DFT results

tetragonal SrBaTi2N4 in P4mm, no. 99 was studied in r2SCAN, where its lowest zone-center optical phonon frequency (negative if imaginary) equals 95.66 cm^-1, its lattice thermal conductivity at 300 K, averaged over x, y and z equals 7.577 W m⁻¹ K⁻¹, its phonon thermal conductivity perpendicular to the c-axis at 300 K equals 8.640 W m⁻¹ K⁻¹, its c-axis lattice thermal conductivity at 300 K equals 5.452 W m⁻¹ K⁻¹ and its mean κ_lat of the monoisotopic crystal at T = 300 K equals 7.623 W m⁻¹ K⁻¹.